Simulation summary

r2SCAN+rVV10 gives the band of the Mo-O stretch of O bonded to Mo (the higher in wavenumber of 2 such; one mode per cell) at the reacting site after the step O-H* + O-MoO2Cl* → (O)2MoO2* + HCl (earlier: MoO2Cl2 binds at O-H and loses Cl as HCl) on amorphous InGaZnO4 with a surface OH density of 6.9 nm⁻² (1.2 nm² surface cell) (remark: not checked against measurements; one small patch, and a learned potential made the glass; the product may have lower forms) an I_IR per cell (E ⊥ surface) of 70 km/mol.
DFT-PBEsol gives the band of the N-H stretch of weakly hydrogen-bonded NH bonded to two Si (2 modes per cell) at the reacting site before the step N-H* + SiHCl3 → N-SiHCl2* + HCl on NH2/NH-terminated β-Si3N4(0001) (6.0 NH2 nm⁻², 6.0 NH nm⁻²) (1.5 nm² surface cell) (remark: not checked against measurements) an I_IR per cell (E ⊥ surface) of 37 km/mol.
r2SCAN+rVV10 predicts that the band of the N-C stretch of CH2 bonded to C and N (mixed with the N-C stretch of CH3 bonded to N; 2 modes per cell) at the reacting site after the step N-H* + Hf(NEtMe)4 → N-Hf(NEtMe)3* + HNEtMe on α-cristobalite SiO2(101) surface with 4.9 NH2/nm² (1.6 nm² surface cell) (remark: not checked against measurements; one of several forms of this termination; the product may have lower forms) has an I_IR per cell (E ⊥ surface) of 40 km/mol.
DFT-PBEsol gives the band of the bend of OH bonded to two Hf (the highest in wavenumber of 3 such; one mode per cell) at the reacting site before the step O-H* + O-HfCl3* → (O)2HfCl2* + HCl (earlier: HfCl4 binds at O-H and loses Cl as HCl) on OH-covered monoclinic HfO2(-111) (2.3 terminal OH nm⁻², 2.3 bridging OH nm⁻²) (1.3 nm² surface cell) (remark: not checked against measurements) an I_IR per cell (E ⊥ surface) of 0.4 km/mol.